Formula & Symmetry & Method & Electron DOS mass m$_{de}$ [m_e] & Effective density of states in the conduction band at room temperature [cm⁻³] & gap to the next-higher conduction band in the same spin channel [eV] & Valence-band hole effective mass [m_e] & Hole DOS effective mass [m_e] & N$_v$ at room temperature [cm⁻³] \\
\hline
LiNpBr5 & C2/c & r2SCAN+rVV10 & 12 & 1.1e+21 & 0.01 & 15 & 7.9 & 5.6e+20 \\
RbRhF$_6$ & R-3 & r2SCAN & 19 & 2.1e+21 & 0.00 & 46 & 26 & 3.4e+21 \\